r²SCAN+rVV10 predicts that Ga2O2(SeO3) [P-1] has a ΔEf of -1.62 eV per atom. r²SCAN predicts that the intermetallic Co2Ga3(11-20) surface [P-3m1] has a work function Φ of 4.53 eV. HSE06 fit to orders, Monte Carlo predicts that CuO [Pbcm] (transition: Néel) (remark: from a model that lacks a coupling along its rows) has an antiferromagnetic ordering temperature T_N by HSE06 total-energy mapping of 86 K. Experimentally, CuO (tenorite, C2/c) has a Néel temperature of 230 K (onset of incommensurate spiral order; collinear commensurate below 213 K). r²SCAN+rVV10 predicts that ErZrSbO5 [P4mm] has a ΔEf of -2.84 eV per atom.